DFT results

Al2SiTe in #122, under +2.25% shear between [001] and [100] by GGA-PBEsol (remark: without LO-TO splitting) -> highest Γ-point phonon frequency 464 cm⁻¹